Simulation summary

uncovered Cu(111) surface, reaction Ni(CO)4 → Ni(CO)3* + CO* (dissociative adsorption), 0.88 nm² cell; r2SCAN+rVV10; Ni-C distance at the transition state (a bond that the reaction breaks): 2.40 Å; lower bound on the transition state's imaginary frequency: 150 cm-1